Computed values

Calculations on tetragonal LiPd2Ag (space group I4/mmm) with r²SCAN yield a net magnetic moment μ of 0.00 μ_B/atom.